Calculated properties

Formula	System	Functional	Remark	Result
splitting of chemisorbed SiHBr$_{2}$ into adsorbed SiHBr and a bromine adatom on Si-terminated TaSi$_{2}$(10-12)	-	r²SCAN+rVV10//rev-vdW-DF2	not checked against measurements; the surface itself rearranges	reaction energy at infinite separation of the adsorbed species -0.81 eV
the gas-phase dissociation InOCl⁻ → InO + Cl⁻	-	ωB97M-V//ωB97X-D3(BJ)	not checked against measurements	dissociation energy at 0 K 1.63 eV
cubic zinc sulphide	Ge substituting for Zn, energetically preferred configuration in each charge state	DD-r²SCAN	not checked against measurements	relaxation volume ΔV$_{rel}$ of the +1 charge state, Fermi energy at the valence band edge 10.1 Å³; Ω$_{rel}$ for q = +1 with E$_{F}$ at the conduction-band minimum 20.0 Å³; strain derivative of the defect formation energy, dE_f/dε, for biaxial tension in the (001) plane, q = +1, E$_{F}$ at the VBM -40 meV/%; dE^f/dε under [110] uniaxial tension, charge state +1, E$_{F}$ = E$_{V}$ -21 meV/%
amorphous Ga-Zn oxide (Ga:Zn = 1:2)	Zn atom (bonded to 4 O at 1.93 to 2.17 Å), defect-free, quenched sample 1	r²SCAN with semicore states	such values missed their lab check; a learned potential made the glass	electric quadrupole interaction constant C_Q(⁶⁷Zn) 38.0 MHz
gaseous SiF3(OiPr)	name: trifluoro(isopropoxy)silane	binary-encounter-Bethe (BEB) theory on Hartree-Fock orbitals with an ωB97M-V threshold	not checked against measurements	peak total electron-impact ionisation cross-section 13.2 Å²; electron energy at the ionization cross section maximum 96 eV
single interstitial Ru atom in a-In$_{2}$O$_{3}$	mean over the most stable site of each cell	PBEsol on r²SCAN geometries	not checked against measurements; a learned potential made the glass; charge or spin leaves the guest in some cells; inside a band	trap level E$_{t}$ − E$_{v}$ (0/−) 2.56 eV
diamond (carbon)	Co at a substitutional site, BTE-RTA, T = 300 K, q = +1, n$_{def}$ = 1e20 cm⁻³, carrier-phonon scattering not included	HSE06 (partly with r²SCAN force constants) + T-matrix and Boltzmann transport	the same calculation in r2SCAN missed its lab check on dopants that give free carriers; from a small supercell, whose images affect the defect strongly	phonon frequency at 50% cumulative lattice thermal conductivity 6.3 THz; phonon mean free path at 50% cumulative thermal conductivity 360 nm
silicon	S–vacancy pair, charge +1, spin 1/2, about Cs symmetry, nucleus: Si with 4 Si at 2.35 to 2.36 Å, 5.92 Å from the atom with the most spin, mean of 2 alike	HSE06 hybrid DFT	the isotropic part lacks core polarization	²⁹Si HFC A$_{xx}$ (principal value of smallest magnitude) -8.91 MHz; intermediate-magnitude principal value of the ²⁹Si hyperfine tensor -9.32 MHz; largest-magnitude principal component of A(²⁹Si) -15.1 MHz
Q³ α-cristobalite SiO$_{2}$(101) surface (4.9 SiOH nm⁻²)	band of the O-H stretch of OH bonded to Si (one mode per cell) at the reacting site after the step O-H* + Mo(NtBu)2(NMe2)2 → O-Mo(NtBu)2(NMe2)* + HNMe2, computational cell 1.6 nm² in area	DFT (PBEsol)	not checked against measurements; the product may have lower forms; rough, from few k-points	IR intensity per cell summed over both in-plane directions 330 km/mol
adsorbed Ru atom on N-covered Ru(0001) (N coverage 5.9 nm⁻²)	slab area 1.02 × 10⁻¹⁴ cm² per cell	RPBE//rev-vdW-DF2	the same calculation in rev-vdW-DF2 missed its lab check on clean surfaces	formation energy referenced to solid Ru 1.56 eV; adsorption energy penalty vs. the clean surface (positive = weaker binding) 0.33 eV
Si dangling bond back-bonded to three Si atoms near the HfO$_{2}$/Si(001) interface	0.6 Å into the Si from interface 1, the upper (001) face of Si against HfO2, total charge 0, reaction: Si• + H2O → Si-OH + H	HISS	one path at one site in one model; the released atom ends up bonded, not free; an end point may not be fully relaxed; more than one step, with one saddle converged; not checked against measurements	energy at the top of the minimum-energy path relative to the unreacted neutral dangling bond and isolated H$_{2}$O 1.51 eV
[Fe(NO$_{3}$)(H$_{2}$O)$_{5}$]²⁺(aq) ⇌ [Fe(NO$_{3}$)(OH)(H$_{2}$O)$_{4}$]⁺(aq) + H⁺(aq)	ligand, in any protonation state: nitrate	ωB97M-V/SMD//B3LYP-D4 with no outer waters and a literature proton hydration energy	this method missed its lab check; the method's mean absolute error on like measurements is 4.1 log units; a structure keeps a stray imaginary mode	acidity constant pK_a at 25 °C -5.6; standard Gibbs free energy of reaction at 25 °C -32.2 kJ/mol